Computed values

We ran LAK on r2SCAN geometries on an O atom (bonded to 1 In and 3 Zn at 1.86 to 2.09 Å) in amorphous In-Zn oxide (In:Zn = 1:1) (defect-free, quenched sample 6) (remark: such values missed their lab check; a learned potential made the glass) and found that its quadrupole coupling C_Q of ¹⁷O is 1.25 MHz.